Formula, Case, Method, Remark, Cluster net charge from Bader analysis [e]
cluster of 3 tantalum atoms on a bare (101̄0)-oriented wurtzite ZnO substrate, "minimum-energy geometry found, adsorbate–surface reaction allowed", r2SCAN+rVV10, "may include a change of the surface itself; an atom lies within the surface; it reacts with the surface, and a lower structure may well be missing", 8.41